{"formula": "monoclinic hafnium dioxide", "case": "complex of a N-for-O substitution and an Al-for-Hf substitution (N_O–Al_Hf)", "xc": "r2SCAN", "remark": "the host may rearrange around N_O(+3)", "Eb for Al_Hf′ + N_O••• → (Al_Hf–N_O)•• (energy released on pairing) [eV]": 2.79}
{"formula": "monoclinic ZrO2", "sg": "P21/c", "case": "Sc on Zr's site next to Si on Zr's site", "xc": "r2SCAN", "remark": "some electrons of Sc_Zr–Si_Zr(-2) may be the host's own", "Eb for Sc_Zr′ + Si_Zr′ → (Sc_Zr–Si_Zr)′′ (energy released on pairing) [eV]": 0.15}